First-principles data

1. Cd$_7$S$_5$Se$_2$ in No. 160: r²SCAN electron band mass 0.13 m₀